According to r2SCAN meta-GGA, a Si dangling bond (backed by three Si, a centre of the Pb family) with added Cl near the interface of Si4O5N2 on Si(001) (0.9 Å into the Si from interface 1) (remark: one site in one model; the site was built around H, so may be tight; a lower structure may be missing; not checked against measurements) has an energy released on binding a free Cl atom, with the defect in charge state 0 both before and after of 2.30 eV, a BE relative to gas-phase atomic Cl (EF − EV = 0 in Si, positive = favorable binding) of 2.30 eV, an energy gained on binding a free chlorine atom when the Fermi level lies at silicon mid-gap of 2.30 eV and an Eb vs. free Cl atom (EF = EC of Si, positive if bound) of 2.30 eV.
At the PBEsol ΔSCF on r2SCAN+rVV10 geometries level, an F atom (bonded to W, and to Ru of the surface) of intact adsorbed WF6 on pristine RuAl (110) facet (coverage 1.00 × 10¹⁴ cm⁻²) (remark: not checked against measurements; partly dissociated, with a bond stretched by over 18%; at best metastable, as a reacted form is lower) shows a F 1s binding energy plus the adsorbate-free surface's work function minus the 1s binding energy of F bonded to W in gaseous WF6 of -3.89 eV.
At the HSE06 hybrid DFT level, a Si atom (bonded to 4 N at 1.62 to 1.88 Å; 5.7 Å into the amorphous Si3N4 from the interface) in a stack of Si(111) with an overlayer of Si3N4 (remark: one small model of the interface) shows a Si IAO charge (ground state) of 1.52 e.
According to r2SCAN + T-matrix and Boltzmann transport, scandium substituting for gallium in GaN (neutral defects at 1e20 cm⁻³) (remark: this method missed its lab check) has a 300 K lattice thermal conductivity k⊥c of 176 W/m·K and a lattice contribution to the thermal conductivity in the c direction at room temperature of 169 W/m·K.
According to r2SCAN meta-GGA, Hf2Zn in I4/mmm (r2SCAN-optimized geometry) has a ρλ along the a axis at constant λ of 10.6 ×10⁻¹⁶ Ω m², a product of bulk resistivity and electron mean free path for current along c, with constant mean free path of 20.9 ×10⁻¹⁶ Ω m² and a resistivity-mean free path product ρλ in the constant-λ approximation (from the orientationally averaged conductivity) of 12.7 ×10⁻¹⁶ Ω m².
At the r2SCAN meta-GGA level, germanium on the nitrogen site at the (10-10) inversion domain boundary (IDB*) in InN in P6_3mc (charge state -1) (remark: not checked against measurements) shows a ΔE_seg (site adjacent to the fault plane, nearest position, negative = segregation favored) of 0.139 eV and a minimum segregation energy among sites near the fault, negative if attractive of -0.006 eV.
At the r2SCAN+rVV10 level, the band of the rock of CH3 bonded to Si (mixed with the symmetric Si-O stretch of O bonded to two Si; the 2nd highest in wavenumber of 3 such; 2 modes per cell) at the reacting site after the step O-H* + O-SiMe2(NMe2)* → (O)2SiMe2* + HNMe2 (earlier: SiMe2(NMe2)2 binds at O-H and loses NMe2 as HNMe2) on amorphous SiO2 surface model (OH coverage = 4.1 nm⁻²) (cell area 1.5 nm²) (remark: such values missed their lab check in r2SCAN+rVV10; one small patch, and a learned potential made the glass; the product may have lower forms) shows an intensity-weighted average harmonic wavenumber of 764 cm⁻¹ and a harmonic band position after H → D exchange of 650 cm⁻¹.
At the DFT-LDA level, vacancy-compensated N-doped HfO2 (monoclinic, P21/c) with 3.12% N on anion sites and 1.56% vacancies on O sites (pseudomorphic to the polar phase's (111) plane biaxially strained by +2%, adopting its own minimum-energy orientation, Hf32O61N2 cell) (remark: not checked against measurements) shows a shortest cell edge in the pseudocubic setting of 4.893 Å, an intermediate pseudocubic lattice parameter of 5.056 Å and a length of the longest pseudocubic cell edge of 5.260 Å.
At the r2SCAN meta-GGA level, a Zn atom (bonded to 4 O; to 5 O without the defect; 2.18 Å from the defect) at an O vacancy (charge 0; the missing O was bonded to 1 In, 1 Ga and 2 Zn; nearest metals In at 1.9 Å, Zn at 2.0 Å, Zn at 2.2 Å, Ga at 2.3 Å and Zn at 3.6 Å) in low-density amorphous InGaZnO4 (5.53 g/cm³) (remark: not checked against measurements; a learned potential made the glass; with the core hole its sign may differ) shows a Zn 1s binding energy shift in the initial-state approximation, relative to the Zn mean in the pristine film of -0.12 eV and a Zn 1s binding energy shift in the initial-state approximation, relative to the same atom without the defect of 0.11 eV.
According to r2SCAN meta-GGA, trivalent germanium bonded to three other Ge atoms near the Ge(001)/GeO2 interface (nitrided GeO2) (distance from interface 1 into the Ge: 0.9 Å) (remark: one site in one model; shallow levels aren't counted) has a stable charge q for EV ≤ EF ≤ EC of Ge of -1 e.
According to r2SCAN+rVV10//rev-vdW-DF2, the reaction MoCp(CO)2(NO)* → Mo(cyclo[CCHCHCHCH])(CO)2(NO)* + H* on Mo(321) (remark: the same calculation in rev-vdW-DF2 missed its lab check; it probably has a faster way to split) has an Ea from the adsorbed reactant of 1.33 eV and a TS energy vs. gas-phase reactant of -5.75 eV.
According to r2SCAN meta-GGA, an O atom (bonded to 2 Ga and 1 Zn; 3.01 Å from the defect) at an O vacancy (charge +2; the missing O was bonded to 1 Ga and 2 Zn; nearest metals Zn at 2.4 Å, Zn at 2.6 Å, Ga at 2.8 Å, Ga at 3.4 Å and Ga at 3.4 Å) in a-In–Ga–Zn–O with cation ratio In:Ga:Zn = 1:3:2 (remark: not checked against measurements; a learned potential made the glass; without the cell's charged background, about 0.2 eV higher per unit of positive charge; with the core hole its sign may differ) has an O 1s binding energy shift in the initial-state approximation, relative to the O mean in the pristine film of 0.28 eV and an O 1s binding energy shift in the initial-state approximation, relative to the same atom without the defect of -0.07 eV.
According to ωB97X-D3(BJ), gaseous SiMe3(NH2)⁺ (doublet, cation of: aminotrimethylsilane) has a maximum C–Si–N valence angle of 106 °.
At the r2SCAN-D4/SMD//B3LYP-D4 level, the aqueous cleavage of the Ge-O bond of Ge(OH)3-OH by H2O2 (keeping its O-O bond) (3 further explicit waters, etchant at 1 mol/L, associative path) (remark: this method missed its lab check) shows a Gibbs free energy barrier at 25 °C (largest rise from the reactants or any preceding minimum) of 43.9 kJ mol⁻¹ and a base-10 logarithm of the per-bond Eyring rate in s⁻¹ at 25 °C and an etchant concentration of 1 mol L⁻¹ of 5.1.
According to rev-vdW-DF2, the conversion of adsorbed RhCl3 and adsorbed silicon into adsorbed RhCl2 and adsorbed SiCl on Rh(111) (remark: the barrier may be too low, as DFT didn't follow the whole path) has a breaking Rh-Cl bond distance at the TS of 2.33 Å, a Cl···Si distance in the TS geometry (bond making) of 3.02 Å, an abs(ν_imag) at the TS, rigid slab of 74 cm⁻¹, a net charge on the adsorbate at the saddle point (Bader partitioning) of 0.14 e and a ZPVE correction to the forward barrier height of 0.01 eV.
According to BEEF-vdW on rescaled rev-vdW-DF2 geometries, one platinum atom incorporated in delta-phase Ni2Si at the silicon lattice site 0.6 Å below the (100) surface terminated by nickel (b < a < c setting) (remark: the same calculation in rev-vdW-DF2 missed its lab check on pure metals) has a segregation energy relative to the equivalent site 3.5 Å below the surface (negative if this site is favored) of -0.24 eV.